DFT results

* OH-terminated α-cristobalite SiO₂(101) with 4.9 OH nm⁻² as single silanols, reaction O-GeCl3* + NH3 → O-GeCl2(NH2)* + HCl (co-reactant's ligand exchange; following O-H* + GeCl4 → O-GeCl3* + HCl; the grafted Ge is bonded to one O of the surface), A_cell = 1.63 nm²: r²SCAN+rVV10 saddle-point imaginary-mode frequency (lower bound) 713 1/cm
* H-terminated Si(100)-(2×1) (one H per dimer atom), etch step (*Si)2(*SiH)SiF + HF(g) + H2O(g) → (*Si)(*SiH)SiF2 + *SiH + H2O(g) (HF breaking the Si-Si back bond, with H2O as the proton's relay; doped with P; P in place of a subsurface Si, two bonds from the site), A_cell = 1.18 nm²: r²SCAN+rVV10 lower-bound value of the transition structure's imaginary frequency 685 1/cm